DFT results

| crystal | case | method | remark | Bader charge q_mol of the molecule [e] | molecular bond length d [Å] | maximum displacement d_max of any glass atom [Å] | strain energy of the glass network [eV] |
|---|---|---|---|---|---|---|---|
| a-SiO_x with x = 1.75 (simulation cell: Si40O70) | one HF molecule, saddle point at a single cell's diffusion bottleneck, whose center is 2.72 Å from the closest atom of the guest-free glass, closest contact d(H–O) = 2.05 Å | r2SCAN+rVV10 | the glass is a bond-switching model | -0.02 | 0.935 | 0.10 | 0.04 |